a free-standing (011) film of 6 cation layers cut from polar orthorhombic (Pca21) HfO2, polar axis c, with 1 × (OH⁻ added on the positive face and H⁺ added on the negative face) per 37 Å² cell by HSE06 on r²SCAN+rVV10 geometries (remark: this method missed its lab check; sensitive to the arrangement of H; the k-mesh can miss a band edge) → IE from the bulk valence band edge (P⁺ face) 8.27 eV, bulk-referenced IP on the negative side of the polarization 6.94 eV
free-standing (100)-oriented anatase TiO2 film (I41/amd, 8 cation layers thick), 2×1 lateral supercell (A = 72 Å²), top and bottom surfaces each carrying 4 HCl by one-shot HSE06 on r²SCAN+rVV10 orbitals and geometries (remark: not checked against measurements; sensitive to the arrangement of H; the k-mesh can miss a band edge) → VBM depth below the mean vacuum level of the two faces 8.52 eV
m-ZrO2 (-101) slab in vacuum (P21/c, 8 cation layers), per face and per 35 Å² cell: 2 O exchanged, each for 2 F by r²SCAN+rVV10 (remark: not checked against measurements; the k-mesh can miss a band edge) → VBM depth below the mean vacuum level of the two faces 8.63 eV, electron affinity E_vac − E_C (avg. of both sides) 4.32 eV, calculated electronic band gap (counting any surface states) 4.31 eV
unsupported 8-cation-layer (101) slab cleaved from ferroelectric o-Hf0.5Zr0.5O2 (Pca21), polarization along the c axis, alternating Hf/Zr layers, per 37 Å² surface cell: 2 adsorbed H2O per side, 1 H⁺ moved from the positive to the negative side by r²SCAN+rVV10 (remark: not checked against measurements; sensitive to the arrangement of H; the k-mesh can miss a band edge) → surface ionization energy at the positive end of the polarization 6.69 eV, ionization energy (IE) at the face with negative polarization charge 5.42 eV, electron affinity χ of the positively poled surface 2.39 eV, depth of the conduction band minimum below the vacuum level of the negative polar face 1.13 eV, calculated electronic band gap (counting any surface states) 4.29 eV
freestanding (11-20)-oriented film of wurtzite AlN (P63mc, 3 cation layers thick), nothing adsorbed on either face by r²SCAN+rVV10 (remark: not checked against measurements; the k-mesh can miss a band edge) → VBM depth below the mean vacuum level of the two faces 5.56 eV, electron affinity E_vac − E_C (avg. of both sides) 3.04 eV, calculated electronic band gap (counting any surface states) 2.52 eV
unsupported 6-cation-layer (001) slab cleaved from ferroelectric o-HfO2 (Pca21), polar axis c, each 1 by 2 cell of 52 Å² takes up 2 OH⁻ on the positive face and as many H⁺ on the negative, and has 1 O vacancy plus mid-film doping with 1 Mg for Hf by one-shot HSE06 on r²SCAN+rVV10 orbitals and geometries (remark: not checked against measurements; the doped film is only metastable; sensitive to the arrangement of H; the k-mesh can miss a band edge) → surface ionization energy at the positive end of the polarization 7.43 eV, ionization energy (IE) at the face with negative polarization charge 6.37 eV, electron affinity χ of the positively poled surface 2.35 eV, depth of the conduction band minimum below the vacuum level of the negative polar face 1.29 eV, calculated electronic band gap (counting any surface states) 5.08 eV
a free-standing (110) film of 8 cation layers cut from cubic (fluorite, Fm-3m) CeO2, at -2% biaxial strain, bare by r²SCAN+rVV10 (remark: not checked against measurements; the k-mesh can miss a band edge) → VBM depth below the mean vacuum level of the two faces 5.01 eV, electron affinity E_vac − E_C (avg. of both sides) 3.18 eV, calculated electronic band gap (counting any surface states) 1.82 eV